{"formula": "Ge(OH)F2–OGe(OH)3 + H3O⁺(aq) (Ge–O acid hydrolysis, GeO2 cluster model)", "case": "3 extra explicit H2O, [etchant] = 1 M, associative alternative to the lowest pathway found", "xc": "ωB97M-V/C-PCM//B3LYP-D4", "remark": "this method missed its lab check; probably too high, as the hydronium must stay beside the bond", "free energy of activation ΔG_act (25 °C, max. rise from reactants or any prior minimum) [kJ mol⁻¹]": 82.3}
{"formula": "Si–N bond cleavage by aqueous HF2⁻ in the silicon nitride cluster model Si(NHSiH3)F2-NHSiH3", "case": "explicit solvation by 3 further H2O, 1 mol dm⁻³ etchant, by an associative mechanism", "xc": "PBE0-D3(BJ)/SMD//B3LYP-D4", "remark": "this method missed its lab check; ωB97M-V's Si-N barriers are far below those from measured etch rates", "free energy of activation ΔG_act (25 °C, max. rise from reactants or any prior minimum) [kJ mol⁻¹]": 34.5, "decadic logarithm of the Eyring–Polanyi rate per bond in s⁻¹ at 25 °C with etchant at 1 mol dm⁻³": 6.7}
{"formula": "wet-etch step in which aqueous NH2O⁻ breaks the Si-O bond of the SiO2 cluster model Si(OH)3-OSiH3", "case": "explicit solvation by 3 further H2O, 1 mol dm⁻³ etchant, by an associative mechanism", "xc": "ωB97M-V/C-PCM//B3LYP-D4", "remark": "this method missed its lab check", "free energy of activation ΔG_act (25 °C, max. rise from reactants or any prior minimum) [kJ mol⁻¹]": 58.9, "decadic logarithm of the Eyring–Polanyi rate per bond in s⁻¹ at 25 °C with etchant at 1 mol dm⁻³": 2.5}
{"formula": "Si-C bond breaking by F⁻ in the water-solvated Si(OH)3-CH3 cluster model of a low-dielectric-constant organosilicate", "case": "explicit solvation by 3 further H2O, 1 mol dm⁻³ etchant, by an associative mechanism", "xc": "ωB97M-V/C-PCM//B3LYP-D4", "remark": "this method missed its lab check", "free energy of activation ΔG_act (25 °C, max. rise from reactants or any prior minimum) [kJ mol⁻¹]": 150.0, "decadic logarithm of the Eyring–Polanyi rate per bond in s⁻¹ at 25 °C with etchant at 1 mol dm⁻³": -13.5}